Calculated properties

| Formula | Case | Method | Remark | ΔE_rem (minimum over sites found, any ligands supplied by the surface) [eV] |
|---|---|---|---|---|
| Ge(111):H (one H per top Ge atom) after 7.2 nm⁻² of the H is displaced by Br | removal of one surface atom as GeBr4(g), lateral cell area of 1.25 nm² | RPBE//r2SCAN+rVV10 | not checked against measurements; an upper bound | 2.24 |